First-principles data

At the DFT-PBEsol level, chalcopyrite zinc tin antimonide shows a formation energy of -0.02 eV per atom.

According to DFT (r2SCAN), substitutional Cd on the Mg site (8-fold site) in Mg4Au5Cu (space group P4/mmm) (1/16 substitution) has a substitution energy of 0.76 eV.

According to DFT-PBEsol, a neutral Pd vacancy (14-fold site) in Y2Pd6B (space group P4/mmm) (36-atom cell, from the pure elements) has a formation energy of 0.95 eV.

At the B3LYP level, K2CdGeS4 (space group I-42m) shows a calculated band gap of 4.11 eV.